Ruddlesden-Popper Ba3Zr2O7 ((001) film at -2% biaxial strain, space group Ccce) was studied in DD-PBE0 on r2SCAN+rVV10 geometries (remark: not checked against measurements), where its calculated band gap equals 5.42 eV.
the hydrolysis of the Si-Si bond in SiH$_2$(OH)-Si(SiH$_3$)$_3$ (a cluster model of silicon) in aqueous solution (extra explicit H2O: 3, medium: pure water, mechanism: direct with no adduct) was studied in PBE0-D3(BJ)/SMD//B3LYP-D4 (remark: this method missed its lab check; in ωB97M-V/SMD it lies below a neighboring minimum, so is no barrier from that side), where its Gibbs energy of the second transition state relative to the separated reactants (H transfer, 25 °C) equals 42.7 kJ/mol.
the reaction Me-amd* → CH3NC(CH2)NCH3* + H* on Si-terminated IrSi(011) (axes b < a < c) (Me-amd: N,N'-dimethylacetamidinate) was studied in RPBE//rev-vdW-DF2, where its activation barrier from the adsorbed reactant equals 1.56 eV.
a polar o-phase (Pca21) ZrO$_2$ (001) film with 6 layers of metal ions and vacuum on both sides (polar along c, each face with 1 NH in place of 1 O per 27 Å² surface cell, polarity labels refer to the as-cut slab) was studied in r2SCAN+rVV10 (remark: not checked against measurements; the film left that phase as it relaxed, and what it became depends on the search; sensitive to the arrangement of H), where its vacuum level at the polarization's positive face minus that at its negative face equals 0.00 eV.
layered hexagonal (held flat) AlN with Zn on 8.33% of the cation sites and Ti on 8.33% of the cation sites (stress-free, one quasi-random Al40Zn4Ti4N48 cell) was studied in PBEsol (remark: not checked against measurements), where its lattice constant a equals 3.321 Å and its lattice constant c equals 4.205 Å.
P/Rh(111) adlayer system with atomic P (A = 1.01 nm²) was studied in rev-vdW-DF2, where its work function (1.0 per nm²) equals 5.41 eV, its mean Bader charge per adsorbate (1.0 per nm²) equals 0.16 e, its work function (4.0 per nm²) equals 5.36 eV, its mean Bader charge per adsorbate (4.0 per nm²) equals 0.17 e, its work function (6.0 per nm²) equals 5.28 eV and its mean Bader charge per adsorbate (6.0 per nm²) equals 0.18 e.
t-phase ZrO$_2$ (space group P42/nmc) with 6.25 cation% Sn (0 GPa, Zr$_{30}$Sn$_2$O$_{64}$ quasirandom supercell, single configuration) was studied in r2SCAN+rVV10 (remark: not checked against measurements), where its shortest edge of the pseudocubic cell equals 5.083 Å, its middle edge of the pseudocubic cell equals 5.083 Å and its longest edge of the pseudocubic cell equals 5.217 Å.
Within transition-state theory on rev-vdW-DF2//r2SCAN+rVV10, the etch step (*N)3SiF + H2O(g) → (*N)2SiF(OH) + *NH (H2O breaking the Si-N back bond) on amorphous Si3N4 with 4.3 NH2 and 4.3 NH per nm² (one Si at the site coordinated before the step to F at 1.59 Å and N at 1.73, 1.76 and 1.78 Å, 1.16 nm² simulation cell) (remark: r2SCAN+rVV10 missed its lab check on barriers; its edge-sharing tetrahedra may be unusually reactive; one patch of a glass that a learned potential made; one site of one small amorphous model; the surface is metastable, as it has a lower form) is found to have a log10 of the rate of crossing the barrier in s⁻¹ (from the gas at 1 Torr, per free site, 25 °C) of -4.3, a log10 of the rate of crossing the barrier in s⁻¹ (from the gas at 1 Torr, per free site, 250 °C) of -1.9, a log10 of the rate of crossing the barrier in s⁻¹ (from the gas at 1 Torr, per free site, 600 °C) of -0.5, a log10 of the rate constant of crossing the barrier in s⁻¹ (from the adsorbed state, 25 °C) of -2.9, a log10 of the rate constant of crossing the barrier in s⁻¹ (from the adsorbed state, 250 °C) of 3.2 and a log10 of the rate constant of crossing the barrier in s⁻¹ (from the adsorbed state, 600 °C) of 6.4.
Within scalar-relativistic r2SCAN, an isolated pair of neutral C and Sc atoms (lowest electronic state found, classical scattering by the repulsive part of the potential, C striking Sc at rest, by laboratory energy) (remark: not checked against measurements) is found to have a nuclear stopping cross section (at 127 eV) of 80.7 eV Å², a nuclear stopping cross section (at 380 eV) of 140 eV Å², a nuclear stopping cross section (at 1267 eV) of 198 eV Å² and a nuclear stopping cross section (at 3802 eV) of 233 eV Å².
the aqueous equilibrium [Sb(OH)4]⁻ + H3PO4 ⇌ [Sb(HPO4)(OH)2(H2O)]⁻ + H2O (ligand, in any protonation state: phosphate) was studied in DLPNO-CCSD(T)/CBS//B3LYP-D4 plus ωB97M-V/SMD solvation with no outer waters (remark: not checked against measurements, and ωB97M-V/SMD's mean absolute error on binding constants is 8.1 log units), where its log10 of the equilibrium constant at 25 °C equals 15.5.
gaseous SiCl(NCO)⁻ (doublet, anion of: chloro(isocyanato)silicon) was studied in ωB97X-D3(BJ), where its Si-Cl distance equals 2.214 Å, its Si-N distance equals 1.814 Å and its Cl-Si-N angle equals 96 degrees.
A free-standing 2.32 nm thick (110) film of Ir (Fm$\bar{3}$m) (17 monolayers) was studied in PBEsol + non-self-consistent spin-orbit coupling on rescaled r2SCAN geometries, where its density of states at the Fermi level equals 1.09 states/(eV atom).
Within r2SCAN+rVV10, single Mg atom on freestanding monolayer h-BN with a divacancy (where the adatom comes to rest) (remark: this method missed its lab check) is found to have a distance from the sheet's mid-plane of 0.86 Å.
Within r2SCAN+rVV10, Hf(NEtMe)4 adsorbed on amorphous SiO2 with 2.1 OSiMe3 and 2.1 OH per nm² (adsorbed without dissociation, 0.69/nm²) (remark: one small patch, and a learned potential made the glass; the surface is metastable, as it has a lower form) is found to have a deformation energy of the surface of 0.08 eV, a deformation energy of the adsorbate of 0.05 eV, an interaction energy of the deformed adsorbate and surface of -1.07 eV and a nonlocal dispersion term of the adsorption energy of -0.86 eV.
Within HSE06 on r2SCAN geometries, an In atom (bonded to 4 O; to 5 O without the defect; 2.67 Å from the defect) at an O vacancy (charge +2; the missing O was bonded to 2 In and 2 Ga; nearest metals Ga at 2.2 Å, In at 2.3 Å, Ga at 2.3 Å, In at 2.7 Å and Zn at 3.0 Å) in amorphous InGaZnO$_4$ (a-InGaZnO$_4$) (remark: such values missed their lab check, which had only other elements; a learned potential made the glass; includes a lasting rearrangement of the glass) is found to have a quadrupole coupling C_Q of ¹¹⁵In of 195 MHz.
subsurface interstitial H under the Al/Ir-terminated IrAl(110) surface (the most weakly bound atom of an adsorbed layer of 9.8 H atoms/nm² (5 per cell), with the others left on the surface, most stable site up to 2.15 Å deep) was studied in RPBE on rescaled rev-vdW-DF2 geometries (remark: the same calculation in rev-vdW-DF2 missed its lab check on pure metals), where its energy relative to H on the surface equals 1.26 eV.
Within HSE06-D3(BJ)//r2SCAN+rVV10, the reaction Mg(CH3CN)* + CH3CN(g) → Mg(CH3CN)2* at a top Mg atom (originally bonded to 5 Cl) on MgCl2(10-14) (1.56 nm² cell) (remark: not checked against measurements; a state may be metastable) is found to have a reaction energy of the ligand's uptake of -0.60 eV.
the reaction Cu(OAc)⁺(g) → Cu⁺(g) + OAc(g) was studied in ωB97M-V//ωB97X-D3(BJ) (remark: not checked against measurements; the double hybrid and the other functionals disagree), where its dissociation energy at 0 K equals 2.76 eV.
An O atom (neighbours Zn at 1.97 Å (which has 4 O), Ga at 1.97 Å (5 O), Zn at 2.03 Å (5 O); 3.22 Å from the defect) at an O vacancy holding two H (charge 0; as two H on metals; the missing O was bonded to 2 Ga and 1 Zn; nearest metals Ga at 1.7 Å, Zn at 1.9 Å, Ga at 2.9 Å, Zn at 3.4 Å and Zn at 3.6 Å) in amorphous Ga-Zn oxide (Ga:Zn = 1:5) was studied in r2SCAN ΔSCF (remark: not checked against measurements; a learned potential made the glass; includes a lasting rearrangement of the glass), where its core-level O 1s binding-energy shift (relative to its element's mean in the defect-free film) equals -0.86 eV.
Within harmonic transition-state theory on optB88-vdW//rev-vdW-DF2, the reaction TaCp2* → Ta(Cp)* + (Cp)* on Si-terminated TaSi2(10-12) (remark: the same calculation in rev-vdW-DF2 missed its lab check on barriers; the surface itself rearranges; the barrier may be far too high, as the path may not begin at the reactant's lowest pose) is found to have a log10 of the forward rate constant in s⁻¹ (200 °C) of 8.5, a log10 of the forward rate constant in s⁻¹ (300 °C) of 9.3, a log10 of the forward rate constant in s⁻¹ (400 °C) of 9.8 and a log10 of the backward rate constant in s⁻¹ (300 °C, per site at unit coverages) of -0.1.
Within RPBE, the palladium–vacancy pair moving on the ruthenium sublattice in hcp Ru (P6$_3$/mmc) (path: the lowest for long-range travel) (remark: a rival form or path lies close; the same calculation in PBEsol missed its lab check) is found to have a lowest principal value of the saddle's elastic dipole less the ground state's orientation average (positive if it expands the crystal) of 0.9 eV, a middle principal value of the saddle's elastic dipole less the ground state's orientation average (positive if it expands the crystal) of 1.4 eV and a highest principal value of the saddle's elastic dipole less the ground state's orientation average (positive if it expands the crystal) of 12.6 eV.
the reaction Co(iPr-amd)2* → Co(iPr-amd)* + iPr-amd* on Co(0001) (iPr-amd: N,N'-diisopropylacetamidinate) was studied in harmonic transition-state theory on rev-vdW-DF2 (remark: this method missed its lab check on barriers; DFT didn't follow the whole path), where its log10 of the forward rate constant in s⁻¹ (200 °C) equals 5.1, its log10 of the forward rate constant in s⁻¹ (300 °C) equals 6.4, its log10 of the forward rate constant in s⁻¹ (400 °C) equals 7.3, its log10 of the backward rate constant in s⁻¹ (300 °C, per site at unit coverages) equals 1.3 and its log10 of the reaction probability per collision from the gas (300 °C) equals 0.0.
the reaction Mo((CH3)3CN)2(HN(CH3)2)(N(CH3)2)N* → Mo((CH3)3CN)2(N(CH3)2)N* + HN(CH3)2* on Mo/N-terminated β-Mo2N(001) was studied in harmonic transition-state theory on r2SCAN+rVV10//rev-vdW-DF2 (remark: the same calculation in rev-vdW-DF2 missed its lab check on barriers; the program warned about an electronic state; only an estimate, as no saddle converged), where its log10 of the backward rate constant in s⁻¹ (300 °C, per site at unit coverages) equals -1.4.
RP-phase Sr$_3$Ti$_2$O$_7$ with 2 Pb_Sr per 2 f.u. (lowest arrangement found, stress-free, space group P-1, the ideal Ruddlesden-Popper cell's axes a ≤ b) was studied in r2SCAN+rVV10 (remark: not checked against measurements), where its lattice constant a equals 3.885 Å, its lattice constant b equals 3.923 Å, its lattice constant c equals 20.496 Å, its volume per formula unit equals 156.07 Å³, its mean bond angle at the anions that join octahedra equals 172.4 degrees and its largest deviation of a cell angle from 90° equals 2.2 degrees.
Within B2GP-PLYP-D3(BJ)//ωB97X-D3(BJ), the reaction GaCl$_2$(NSi$_2$H$_6$)(g) + e⁻ → GaCl$_2$⁺(g) + NSi$_2$H$_6$(g) + 2e⁻ (remark: not checked against measurements) is found to have a thermochemical threshold energy at 0 K of 12.18 eV.
Within PBEsol ΔSCF on HSE06 geometries, a Si atom (bonded to 2 O at 1.64 to 1.65 Å and 2 Si at 2.32 to 2.34 Å; 0.7 Å from the defect's centre; 0.9 Å into the Si from the interface) at a regular Si-Si bond with added H (charge 0; spin moment 1 μB; 0.5 Å into the Si from the interface) in a stack of SiO$_2$ film on the Si(001) substrate in model 3 (remark: atoms' shifts narrowly missed their lab check; one small model of the interface; the passivant doesn't stay bonded at the defect; the named bond stays whole, and another breaks; the frozen core made Si's shifts 12% too large in test molecules) is found to have an initial-state part of the Si 2p shift (relative to the same atom without the defect) of 0.10 eV and a final-state (screening) part of the Si 2p shift (relative to the same atom without the defect) of -0.03 eV.
Substitutional tungsten on the magnesium site in sellaite (MgF$_2$) was studied in r2SCAN with HSE06 band edges (remark: spin-orbit coupling matters here, and is left out; less sure for a partly filled d or f shell; a charge may not be stable; the host's gap may be too narrow), where its transition level above valence band (0/-2) equals 9.17 eV and its transition level below conduction band (0/-2) equals 0.30 eV.
Within transition-state theory on PBEsol with r2SCAN+rVV10's prefactor, a single W adatom on W(110) under 3% biaxial tensile strain (remark: not checked against measurements) is found to have a rate per path of hopping in the easiest direction (25 °C) of 1.1e-05 s⁻¹, a rate per path of hopping in the easiest direction (100 °C) of 0.030 s⁻¹, a rate per path of hopping in the easiest direction (250 °C) of 260 s⁻¹ and a rate per path of hopping in the easiest direction (400 °C) of 39000 s⁻¹.
Within r2SCAN-D4/SMD//B3LYP-D4 with 12 explicit outer waters, [Cu(H$_2$O)$_4$]⁺(aq) + CHN$_4$⁻(aq) ⇌ [Cu(CHN$_4$)(H$_2$O)$_2$](aq) + 2 H$_2$O (ligand, in any protonation state: tetrazolate) (remark: the same calculation in ωB97M-V/SMD missed its lab check; the method's mean absolute error on like measurements is 1.9 log units) is found to have a log10 of the binding constant at 25 °C of 6.4.
Within scalar-relativistic r2SCAN, an isolated neutral He–Pd atom pair (interaction energy as a fraction of the bare internuclear repulsion, lowest state identified) (remark: not checked against measurements) is found to have a screening function (0.07 Å apart) of 0.569, a screening function (0.1 Å apart) of 0.472, a screening function (0.125 Å apart) of 0.407, a screening function (0.15 Å apart) of 0.354, a screening function (0.2 Å apart) of 0.277 and a screening function (0.25 Å apart) of 0.225.
Within DD-PBE0, N on O's site in amorphous Ga-Zn oxide (Ga:Zn = 1:1) (at an O site originally bonded to Ga at 1.80 Å, Ga at 1.83 Å, Zn at 1.95 Å, Fermi level at the conduction band minimum, against ½N2 and ½O2) (remark: a learned potential made the glass; not checked against measurements, and a related check on crystals missed; a single hole may be bound too weakly; one site in one model) is found to have a formation energy (charge 0) of 4.62 eV.
Li5Ni3N3 (P-62m) (r2SCAN structure) was studied in PBEsol + Boltzmann transport with a constant mean free path (remark: the same calculation in r2SCAN missed its lab check; so anisotropic that a polycrystal's value can lie far from the mean; numerically unsure, as it hardly conducts in one direction), where its apparent carrier density from the size of the mean Hall coefficient at 295 K equals 1.09 ×10²² cm⁻³.